## trigonal TaTeSe (space group P-3m1)
GGA-PBEsol results
total magnetic moment per atom: 0.0 Bohr magnetons per atom

## trigonal Th2N2H (space group P-3m1)
r²SCAN results
total magnetic moment per atom: 0.0 Bohr magnetons per atom

## orthorhombic NiPt2 (space group Pnma)
r²SCAN results
total magnetic moment per atom: 0.5 Bohr magnetons per atom

## cubic Na2Sn2W3O12 (space group I213)
r²SCAN results
total magnetic moment per atom: 0.0 Bohr magnetons per atom

## triclinic FeHf(BO3)2 (space group P-1)
r2SCAN+U results
remark: the magnetic order is undecided
total magnetic moment per atom: 0.0 Bohr magnetons per atom

## monoclinic indium disilicate (space group P21/c)
r2SCANh results
total magnetic moment per atom: 0.0 Bohr magnetons per atom

## cubic lithium metaaluminate (space group Fd-3m)
r²SCAN results
total magnetic moment per atom: 0.0 Bohr magnetons per atom

## BaCN2 (space group I4/mcm)
r2SCAN+rVV10 results
total magnetic moment per atom: 0.0 Bohr magnetons per atom